First-principles data

We ran PBEsol on TiB(010) surface in Pnma, orthorhombic (film 6.1 angstroms in thickness) and found that its workfunction is 3.9 eV.
We ran optB88-vdW on a 2D slab of BN in P-6m2, hexagonal (layer count 2) and found that its cleaving energy is 0.5 J m-2.